DFT results

crystal  symmetry  functional  remark  ΔH_mix relative to SrAgCuSi₂ (I-4m2) and CaAgCuSi₂ (I-4m2) [meV/atom]
orthorhombic Ag₂CaCu₂Si₄Sr  C222  LAK  doubtful: it includes the strain energy of another functional's geometry  5.845